Simulation summary

Crystal & Case & Functional & Remark & Result \\
\hline
amorphous Ta2O5 with 4.7 OH per nm², carrying the product of O-H* + MoCp2H2 → O-MoH(C5H5)2* + H2 & reaction MoH(C5H5)2* + H2 → MoH2(C5H5)2* + H* (with that H on an atom that held the fragment, and then MoC10H12 leaves to the gas), 1.27 nm² cell & ωB97M-V//r²SCAN+rVV10 & not checked against measurements; one patch of a glass that a learned potential made; the precursor's own reaction is doubtful; the slab has a lower form & reaction energy with the products still adsorbed, referenced to the separated reactants -0.33 eV; overall energy change of reaction from isolated reactants to isolated products 1.10 eV; energy of desorption of the volatile product 1.43 eV \\
bare cubic TaN(100), distorted & MoO2Br2 adsorbed, 1.54 nm² cell & r²SCAN+rVV10 & not checked against measurements; the ideal slab's distortion is peculiar to this cell & molecular ΔE_ads (negative for binding) -6.75 eV \\
Si(100)-(2×1), with one OH and one H on each dimer, and every OH on the same side of the row & reaction O-H* + HfCl4 → O-HfCl3* + HCl at a full inhibitor layer of (dimethylamino)trimethylsilane (bound by SiMe3(NMe2) + H* → SiC3H9* + C2H7N; 3.4 per nm²), less one molecule per cell,, 1.18 nm² cell, gas at 10 Pa & transition-state theory on ωB97M-V//r²SCAN+rVV10 & not checked against measurements; from a constrained structure, not a true saddle; with estimated vibrations & activation energy of the reaction from the adsorbed state, from the local Arrhenius slope at 250 °C 1.14 eV; log10 of the forward rate constant from the adsorbed state (s⁻¹) at 250 °C 2.1; log10 γ (γ = reaction probability per collision) at 250 °C -4.5 \\
pristine Ru(10-10) & reaction Hf(NMe2)4 → C8H23HfN4* + H* (by C-H scission; Hf(NMe2)4 = tetrakis(dimethylamido)hafnium) at a full inhibitor layer of aniline (bound by aniline → C6H6N* + ½ H2; 3.3 per nm²), less one molecule per cell,, 0.92 nm² cell, gas at 10 Pa & transition-state theory on rev-vdW-DF2//r²SCAN+rVV10 & not checked against measurements; assumes that the H is carried off; crowded by its periodic images; its electronic state is in doubt; r2SCAN+rVV10's magnetism here may be an artefact; with estimated vibrations & log10 of the net turnover frequency in s⁻¹ at 150 °C, neglecting competing reactions -2.4; log10 of the net turnover frequency in s⁻¹ at 250 °C, neglecting competing reactions -3.3; log10 of the net turnover frequency in s⁻¹ at 350 °C, neglecting competing reactions -3.9 \\